Simulation summary

Q: What does HSE06@PBE give for tetragonal NaLaPb2O6 [I-42m, tetragonal]?
A: The theoretical smallest direct gap is 0.592 eV.